Ti₄RuGe (P3̄m1, no. 164) / r²SCAN / ΔE_f: -0.54 eV/atom
Pb₅O₄ (F4̄3m, no. 216) / r²SCAN+rVV10 / ΔE_f: -0.80 eV/atom
HoGaBr₆ (C2/c, no. 15) / r²SCAN+rVV10 / ΔE_f: -1.50 eV/atom
Cr₂RuS₅ (P2₁/c, no. 14) / r²SCAN+rVV10 / ΔE_f: -0.85 eV/atom